DFT results

compound  case  theory  remark  NQCC C_Q for Ga-71 [MHz]
amorphous oxide of Ga and Zn in the atomic ratio 5:1  Ga atom (bonded to 5 O; 2.82 Å from the defect) at interstitial H (charge -1; as H on metal; nearest metals Ga at 1.5 Å, Ga at 2.5 Å, Ga at 2.8 Å, Ga at 2.9 Å and Ga at 2.9 Å)  LAK on r2SCAN geometries  such values missed their lab check; a learned potential made the glass; usually not the lowest form at this charge; includes a lasting rearrangement of the glass  13.9
amorphous oxide of In and Ga in the atomic ratio 1:5  Ga atom (bonded to 4 O; 3.56 Å from the defect) at an O vacancy (charge 0; the missing O was bonded to 1 In and 2 Ga; nearest metals Ga at 1.3 Å, Ga at 1.8 Å, In at 2.4 Å, Ga at 3.3 Å and Ga at 3.6 Å)  LAK on r2SCAN geometries  such values missed their lab check; a learned potential made the glass  -22.8